Task: estimate the HSE06+D3(BJ) result for N at the S position (site 1 of 3) in Nb2PdS6 in C2/m (1 of 18 replaced).
Answer: substitution energy 2.93 eV

Task: estimate the HSE06 result for Hf at the Ti position (next to 1 Ru) in RuTaTi4 in C2/m (1 of 24 replaced).
Answer: substitution energy 0.55 eV